With r2SCAN, we obtain for tetragonal Al2ZnCr (I4/mmm) a size of the Zn NMR quadrupolar coupling CQ of 13.0 MHz, a highest ν_NQR(Zn) of 3.84 MHz, an electric field gradient Vzz at Al of -0.48 ×10²¹ V/m², an Al-site field-gradient asymmetry parameter of 0.12, a size of the Al NMR quadrupolar coupling CQ of 1.72 MHz and a highest ν_NQR(Al) of 0.513 MHz.

With r2SCAN, we obtain for monoclinic Cu2Hf4S (C2/m) a size of the S NMR quadrupolar coupling CQ of 2.09 MHz and a highest ν_NQR(S) of 1.07 MHz.